Calculated properties

DFT (r2SCAN) gives a Te atom occupying a P lattice site (Te_P) in K₃InP₂ in C2/c (substitution level 1/8) (remark: doubtful: the moment doesn't fit the electron count, so bands are partly filled on this k-mesh) a total spin moment ms of the cell of 0.655 μ_B and a maximum local spin moment of 0.056 μ_B.
DFT (PBEsol) gives a Pd atom occupying a vanadium lattice site (Pd_V) (site 3 of 3) in BaV₃O₈ in P2₁/m (substitution level 1/12) (remark: doubtful: the cell isn't fully relaxed) a total spin moment ms of the cell of 3 μ_B and a maximum local spin moment of 0.462 μ_B.
mBEEF gives a Cr atom occupying a Si lattice site (Cr_Si) (site 3 of 3) in 6H-silicon carbide (substitution level 1/24) a total spin moment ms of the cell of 2 μ_B and a maximum local spin moment of 2.116 μ_B.
HSE12s gives a vanadium atom occupying a Pt lattice site in Cu3Au-type PtCu₃ (substitution level 1/8) (remark: doubtful) a total spin moment ms of the cell of 3.522 μ_B.
r²SCAN-L predicts that a Ni atom occupying a vanadium lattice site (Ni_V) in VN (vanadium nitride) in I4₁md (substitution level 1/18) has a total spin moment ms of the cell of 0.938 μ_B and a maximum local spin moment of 0.166 μ_B.
DFT (PBEsol) gives a Ni atom occupying a Co lattice site (Ni_Co) in TlCoB₂O₆ in R3̄ (substitution level 1/4) a total spin moment ms of the cell of 1 μ_B and a maximum local spin moment of 1.002 μ_B.
DFT (r2SCAN) predicts that a Mn atom occupying an Al lattice site (Mn_Al) (next to 1 C and 3 N) in Al₈C₃N₄ in R3̄m (substitution level 1/24) (remark: doubtful) has a total spin moment ms of the cell of 3.859 μ_B.
DFT (LDA) gives a neutral Al vacancy (next to 4 Sb) in InAl3P2Sb2 in P3m1 (32-atom cell) (remark: doubtful) a total spin moment ms of the cell of 0.208 μ_B and a maximum local spin moment of 0.024 μ_B.